[DFT (PBEsol)] Al7Ni5Rh2 [#10], neutral Al vacancy defect (site 2 of 4), 28-atom supercell: density of states within about 0.4 eV of the Fermi level = 0.471 states/eV per atom
[hybrid DFT (HSE06)] perovskite FeO3Sr, neutral Sr vacancy defect, 35-atom supercell: density of states within about 0.4 eV of the Fermi level = 0.107 states/eV per atom, spin polarisation near the Fermi level = 49.00 %, net spin moment of the cell = 26 μB, largest spin moment on one atom = 3.595 μB
[DFT (r2SCAN)] Al5Mo [#15], Fe on the Al site (next to 9 Al and 3 Mo), site fraction 1/30: density of states within about 0.4 eV of the Fermi level = 0.224 states/eV per atom, spin polarisation near the Fermi level = -14.69 %, net spin moment of the cell = 2.876 μB, largest spin moment on one atom = 2.664 μB
[HSE12s] HfS2SnTe2 [#164] (remark: doubtful): density of states within about 0.4 eV of the Fermi level = 0.141 states/eV per atom